the (010) ordered In₀.₄Ga₀.₂Al₀.₄As surface (Imm2) (film thickness 8.3 Å) was studied in HISS+SOC, where its ionization energy equals 5.71 eV.

BaIn3Bi2 (C2/m) was studied in rev-vdW-DF2, where its DOS within ~0.4 eV of E_F equals 0.434 states/eV per atom.